Simulation summary

formula & symmetry & theory & result \\
\hline
Ca2RhF8 & C2/m, monoclinic & hybrid DFT (HSE06) & computed least direct gap 2.28 eV \\
Cs2GeSe3 & C2/m, monoclinic & r2SCAN+rVV10 & computed least direct gap 2.16 eV \\
RbMnVCl6 & C2 & r2SCAN+U+rVV10 & computed least direct gap 1.39 eV \\
La3Ga3Al2SnO14 & P321, trigonal & GW (G0W0 from r2SCAN) & computed least direct gap 6.34 eV; quasiparticle weight at valence top 0.77; quasiparticle weight at conduction bottom 0.84; computed band gap with spin-orbit coupling 6.25 eV; computed least direct gap with spin-orbit coupling 6.35 eV \\